When Be on Si's site in alpha-quartz SiO2 in P3221 is calculated with r²SCAN (remark: this charge state isn't settled), the displacement of Be from the lattice site in charge state +2 is 0.92 Å.